DFT results

| Formula | Space group | Case | Theory | Remark | Energy of formation [eV] |
|---|---|---|---|---|---|
| In₂NP | No. 160 | neutral phosphorus-site vacancy, 28-atom supercell, referenced to the pure elements | LDA | doubtful: it includes the strain energy of another functional's geometry | 0.60 |
| In₄Ga₂P₃As₃ | No. 8 | neutral arsenic-site vacancy (next to 3 Ga and 1 In), 36-atom supercell, referenced to the pure elements | PBEsol | doubtful | 2.54 |
| NiAs-type platinum monobismuthide | - | neutral bismuth-site vacancy, 48-atom cell, Bi-rich growth conditions | PBEsol | - | 2.13 |
| Sc₄Ir₇Si₆ | No. 229 | neutral helium interstitial, 34-atom supercell, referenced to the pure elements | PET-MAD-S 1.6 (machine-learned potential) | - | 2.66 |
| Hf₂ZrS₆ | - | neutral sulfur-site vacancy (next to 3 Hf) in a sheet, 27-atom supercell, referenced to the pure elements | PBE | doubtful | 3.18 |
| Sn₇Si | No. 215 | neutral silicon-site vacancy, 32-atom cell, Sn-rich growth conditions | PBE | - | 1.17 |
| cubic aluminum fluoride | - | neutral fluorine self-interstitial, 32-atom cell, F-rich growth conditions | SevenNet-0+D3(BJ) (machine-learned potential) | - | 0.46 |
| alpha-cesium chloride | No. 221 | neutral cesium self-interstitial, 32-atom cell, Cs-rich growth conditions | PBE+D3(BJ) | doubtful: it includes the strain energy of another functional's geometry | 4.97 |